Simulation summary

[r2SCAN] RbBa₄O₄ [I4/mmm] (remark: the magnetic order is undecided): largest atomic magnetic moment = 0.06 μ_B, magnetization = 0.02 T, unsigned degree of spin polarisation at EF = 56 %
[r2SCAN] MnCo₇ [Fm3̄m]: largest atomic magnetic moment = 3.31 μ_B, magnetization = 2.07 T, unsigned degree of spin polarisation at EF = 57 %, energy of the lowest non-ferromagnetic order relative to the ferromagnetic state = 123 meV per magnetic atom